* the reaction Ti(NH3)I4* → Ti(NH2)(HI)I3* on N/Ti-terminated TiN(100): harmonic transition-state theory on RPBE//rev-vdW-DF2 (remark: further bonds break past the saddle) log10 of the rate constant of the forward reaction in s⁻¹ at 200 °C -7.8, log10 of the rate constant of the forward reaction in s⁻¹ at 300 °C -4.1, log10 of the rate constant of the forward reaction in s⁻¹ at 400 °C -1.5
* gas-phase dissociative electron attachment e⁻ + FeMe2 → FeMe⁻ + CH3: PBE0-D3(BJ)//ωB97X-D3(BJ) (remark: not checked against measurements) 0 K thermochemical threshold energy 1.79 eV
* Σ9 (114)[1-10] symmetric tilt grain boundary in bcc Mo, pulled along its normal at 0 K with the lateral lattice held, 36-site bicrystal 4.5 Å across at its narrowest with boundaries 14 Å apart, 520 eV cutoff, strain counted from the clean bicrystal's length, tension positive: RPBE (remark: not fully relaxed) normal component of stress at 13.5% extension 16.4 GPa, normal component of stress at 15% extension 15.5 GPa
* conversion of adsorbed N2H4 to 2 NH2 adsorbates on acac/Ru(0001) at a surface ligand density of 2.5 nm⁻², 1.59 nm² cell, acac: acetylacetonate: rev-vdW-DF2 (remark: this method missed its lab check on clean surfaces' barriers) activation energy (E_a) relative to the adsorbed reactant state 0.69 eV, activation energy of the reverse reaction from the separately adsorbed products 1.73 eV